- Au$_{8}$CuCo (No. 65): DFT (PBEsol) (remark: not the ground state; doubtful) density of states N(E) averaged over approximately E$_{F}$ ± 0.2 eV 0.684 states/eV per atom